First-principles data

Ba2GeSe2S2 [P21/m], in the Ba2SiSe2S2 lattice by HSE06 -> calculated lowest direct bandgap 2.816 eV
ZrTiNi2Si2 [P-4m2], on the lattice of ZrTiPt2Si2 by vdW-DF-cx -> calculated lowest direct bandgap 0.641 eV
MoSc6O12 [R-3] by mBJ -> calculated lowest direct bandgap 3.274 eV
Mg4BeSe3Te2 [Imm2] by HSE06 -> calculated lowest direct bandgap 2.812 eV